With PBEsol ΔSCF on r2SCAN+rVV10 geometries, we obtain for a surface Hf atom (bonded to 6 O, and to N of the adsorbate; 1.2 Å below the adsorbate-free surface's top heavy atom) beside reacted SiH2(NHtBu)2 (split into C4H12NSi (on Hf and O) and C4H10N (on Hf)) on pristine monoclinic HfO2(-111) (adsorbate coverage of 0.76 per nm²) (remark: its lab check passed, but had no case like this; its calibration, in a metal, may not carry over; other products may be lower; less sure for a transition metal in a compound) a BE(Hf 4f7/2) relative to E_vac of the surface prior to adsorption (single-line experimental calibration) of 20.81 eV. Calculations on gaseous Rh(C4H6)⁻ (singlet, anion of: (butadiene)rhodium) with B2GP-PLYP-D3(BJ)//ωB97X-D3(BJ) (remark: a ground state's spin is unsure) yield a singlet–triplet electronic energy gap (ET − ES) of 0.43 eV.